monoclinic InSbTe4 (010) surface (C2/m, monoclinic), 6.5 Å film | HSE06 hybrid DFT | theoretical E_g^dir 0.450 eV
SrCuAs, thin (11-20)-oriented layer, about 8 Å thick (on the ordered crystal's own axes), with P for the outermost As | HISS | theoretical E_g^dir 1.161 eV
lithium niobate-type MgTiO3 (11-20) surface, 10.1 Å film | HISS | theoretical E_g^dir 5.349 eV [experimental value: bulk MgTiO3 (R-3): band gap 3.7 eV (298 K)]
MgAu2F8 (C2/m), sheet, 2 layers | HISS+SOC | theoretical E_g^dir 5.122 eV